* dissociative ionization of gaseous Ir(CO)(N2) to Ir(N2)⁺ + CO + 2e⁻ by electron impact: CCSD(T)//ωB97X-D3(BJ) (remark: not checked against measurements) thermodynamic threshold energy at 0 K 11.12 eV
* otherwise adsorbate-free Si(001) 2×1 surface with one Ga atom in the subsurface directly under the adsorption site, reaction H* + H* → H2(g) (recombinative desorption) at neighbouring atoms of two dimers in one row (Si-H and Si-H), 2.36 nm² cell: HSE06-D3(BJ)//r²SCAN+rVV10 (remark: r2SCAN+rVV10 missed its lab check on barriers; a bare dimer is flat rather than buckled in some state) activation energy barrier (Ea) 2.12 eV, barrier for the back reaction of the adsorbed products 0.08 eV
* gaseous SiBrI2⁺, singlet, cation of: bromodiiodosilyl radical: ωB97X-D3(BJ) vibrational zero-point energy 0.107 eV
* the reaction CH3NH2* → CH3NH* + H* on Al/Co-terminated CoAl(110): rev-vdW-DF2 (remark: not checked against measurements) reaction energy relative to isolated adsorbed species, without coadsorbate interactions -0.36 eV
* gaseous [AlMe2Cl]2: PBE0-D3(BJ) dipole moment 0.01 D, energy of the highest occupied molecular orbital -7.66 eV, calculated frontier orbital energy gap 7.23 eV, zero-point energy (ZPE) 385.8 kJ mol⁻¹, standard molar entropy at 298 K 509 J/(mol K), strongest IR band position (harmonic) 722 1/cm
* amorphous InGaZnO4 with 6.9 OH per nm², reaction O-H* + HfCl4 → O-HfCl3* + HCl, 1.16 nm² cell, gas at 10 Pa: transition-state theory on r²SCAN+rVV10 (remark: this method missed its lab check on sticking probabilities; includes a rearrangement of the surface; one patch of a glass that a learned potential made; the adsorbed molecule has a nearly broken bond; the slab has a lower form) log10(net TOF / s⁻¹) at 150 °C, without competing reactions -4.7, log10(net TOF / s⁻¹) at 250 °C, without competing reactions -1.0, log10(net TOF / s⁻¹) at 350 °C, without competing reactions 1.3, log10(net TOF / s⁻¹) at 450 °C, without competing reactions 2.9
* cubic copper(I) oxide (space group Pn-3m), Mg interstitial (Mg_{i}): r²SCAN (remark: this charge state isn't settled) dNN(Mg–O) at q = +2 1.96 angstrom, dNN(Mg–O) at q = +1 1.99 angstrom, dNN(Mg–O) at q = 0 1.98 angstrom
* fluorinated (111) surface of cubic bixbyite Y2O3, 3.1 F atoms/nm², reaction Y* + F* + HCl(g) → YCl* + HF(g) at a top Y atom (originally bonded to 3 O and 3 F), 1.94 nm² cell: rev-vdW-DF2//r²SCAN+rVV10 (remark: not checked against measurements) reaction energy of the ligand's uptake 0.04 eV
* CHOH* dissociation to HCO* + H* at the (0001) surface of cobalt: rev-vdW-DF2 (remark: this method missed its lab check) transition-state energy relative to the adsorbed reactant 0.77 eV
* fourth transition state in the aqueous cleavage of the Si-N bond of Si(NHSiH3)3-NH2 (a cluster model of silicon nitride) by NH2O⁻, 3 further explicit waters, etchant at 1 mol/L, associative path; at this point: Si-N breaks: B3LYP-D4/C-PCM Si-N bond distance (bond to the leaving group) 2.745 angstrom, imaginary-mode frequency νi (magnitude) 88 1/cm
* pair of neutral O and In atoms in vacuum, lowest electronic state found, classical scattering by the repulsive part of the potential, by centre-of-mass energy: scalar-relativistic MP2 (remark: not checked against measurements) MTCS at 100 eV 2.98 Å², MTCS at 300 eV 1.75 Å², MTCS at 1000 eV 0.874 Å², MTCS at 3000 eV 0.399 Å²
* gas-phase electron-impact dissociative ionization e + TaFCl2 → TaCl2⁺ + F + 2e: B2GP-PLYP-D3(BJ)//ωB97X-D3(BJ) (remark: not checked against measurements; a ground state's spin is unsure) thermodynamic threshold energy at 0 K 14.13 eV
* silicon-rich hydrogenated amorphous silicon nitride (SiN:H) with 13% H (modelled as Si52N56H16), reaction Si-H + HF → Si-F + H2 of one molecule with one Si-H bond, at one 1.49 Å bond picked for a low transition state, with the attacked Si bonded to 1 H, 2 N and 1 Si, and the leaving H to 1 Si: r²SCAN+rVV10 (remark: the glass is a bond-switching model) zero-point correction ΔE_ZPE for the intact molecule adjacent to the bond before reaction (vs. isolated molecule and pristine glass) 0.07 eV, zero-point energy (ZPE) contribution to the transition state energy, referenced to the isolated molecule and the empty glass -0.02 eV, ZPE of products minus ZPE of reactants (free gas and empty glass as reactants, by-product removed to the gas phase) -0.13 eV
* reaction CH3C(CH2)(CH3)NH2* + O* → CH3C(CH)(CH3)NH2* + OH* on the Ru(0001) surface: harmonic transition-state theory on r²SCAN+rVV10//rev-vdW-DF2 (remark: the same calculation in rev-vdW-DF2 missed its lab check on barriers) 200 °C forward rate constant per site at unit coverages, log10(k/s⁻¹) -1.1, 300 °C forward rate constant per site at unit coverages, log10(k/s⁻¹) 1.5, 400 °C forward rate constant per site at unit coverages, log10(k/s⁻¹) 3.2, log10 of the reverse rate constant in s⁻¹ at 300 °C, per site at unit coverages 4.4
* Rh2Si-terminated MnP-type RhSi(101) / 7 atomic planes of Ta-terminated rock-salt TaN(111) / Rh2Si-terminated MnP-type RhSi(101) junction, listed from the bottom up, matched at 4:12:4 surface cells, strained by up to 3.1%, each crystal's close-packed rows turned from the last one's by 11° then 11°, the two leads aligned: r²SCAN (remark: an idealized interface; a layer is distorted or partly rebuilt) interplanar spacing across the interface between the lower RhSi and the TaN 1.97 angstrom, closest Si-N approach between the lower RhSi and the TaN 3.57 angstrom, closest Si-Ta approach between the lower RhSi and the TaN 2.62 angstrom, closest Rh-N approach between the lower RhSi and the TaN 3.33 angstrom, closest Rh-Ta approach between the lower RhSi and the TaN 2.58 angstrom
* gaseous InMe(nBu), name: butyl(methyl)indium: ωB97M-V//ωB97X-D3(BJ) In 5p character of the added electron's orbital in the geometry-optimised anion 38 %, In 5s character of the added electron's orbital in the geometry-optimised anion 29 %, C 2p character of the added electron's orbital in the geometry-optimised anion 20 %, H 1s character of the added electron's orbital in the geometry-optimised anion 4 %, C 2s character of the added electron's orbital in the geometry-optimised anion 4 %, added-electron orbital character not attributable to occupied free-atom shells (geometry-optimized anion) 5 %
* Hf(OiPr)4 adsorbed on bare Mo(110), coverage 0.65 per nm², intact: rev-vdW-DF2 minimum Hf-Mo distance between adsorbate Hf and surface Mo 2.84 angstrom
* quartz (silicon dioxide) (space group P3221), Fe-for-Si substitution (Fe_{Si}), charge -1, spin 5/2, about C2 symmetry, nucleus: O with 2 Si at 1.60 to 1.62 Å, 4.34 Å from the atom with the most spin, mean of 2 alike: r²SCAN on HSE06 geometries nuclear quadrupole coupling constant of ¹⁷O -4.98 MHz, atomic spin population (Voronoi partitioning) 0.004 electrons
* GaN (0001) face bearing H2O on one in four first-layer Ga atoms and OH on all the others, once F has displaced 1.0 OH/nm², 1.05 nm² cell: HSE06//r²SCAN+rVV10 (remark: the polar slab has an unscreened field; the starting surface has a lower form) vacuum-level shift ΔE_vac from the unmodified surface, with the slab-interior potential as reference 0.17 eV
* TiN(111) slab capped by a complete O plane in place of the next N plane, with one O–H bond per three capping O atoms, surface O atom (bonded to 3 Ti, and to Hf of the adsorbate; 0.2 Å above the adsorbate-free surface's top heavy atom) beside intact adsorbed HfI4, coverage 1.08 per nm²: r²SCAN on r²SCAN+rVV10 geometries (remark: an idealized termination) ground-state q_Bader(O) -1.34 e, Q_Bader of O (final state, incl. core-hole charge) -0.84 e
* C2H5* → C2H4* + H* on Co/Si-terminated CoSi2(110): harmonic transition-state theory on optB88-vdW//rev-vdW-DF2 (remark: the same calculation in rev-vdW-DF2 missed its lab check on barriers; the barrier may be too low, as DFT didn't follow the whole path) lg(k_fwd/s⁻¹) at 200 °C 4.3, lg(k_fwd/s⁻¹) at 300 °C 5.7, lg(k_fwd/s⁻¹) at 400 °C 6.7, log10 of the reverse rate constant in s⁻¹ at 300 °C, per site at unit coverages 4.8
* amorphous Ta2O5 with 4.7 OH per nm², H2O adsorbed on a full inhibitor layer of aniline (bound by aniline + OH* → C6H6N* + H2O; 3.9 per nm²), 1.27 nm² cell, gas at 10 Pa: transition-state theory on optB88-vdW//r²SCAN+rVV10 (remark: r2SCAN+rVV10 missed its lab check on layers' densities and losses; one patch of a glass that a learned potential made; the slab has a lower form) log10 θ_mol,eq (fractional, non-reactive) at 250 °C -4.3
* O + O system (two neutral atoms in free space), lowest electronic state found: scalar-relativistic r²SCAN HOMO energy at 0.3 Å -4.06 eV, HOMO energy at 0.35 Å -3.53 eV, HOMO energy at 0.4 Å -3.35 eV, HOMO energy at 0.45 Å -3.23 eV, HOMO energy at 0.5 Å -3.12 eV, HOMO energy at 0.6 Å -2.62 eV
* hexagonal Al3Ir (space group P63/mmc), native Ir interstitial (Ir_{i}), in an open site, not as a dumbbell, lowest such form found: r²SCAN (remark: the crystal distorts easily, so it may depend on the cell; may depend on the cell's size) Ω_rel (supercell size: 144 sites) 9.6 Å³, Bader net charge of the iridium interstitial -3.54 e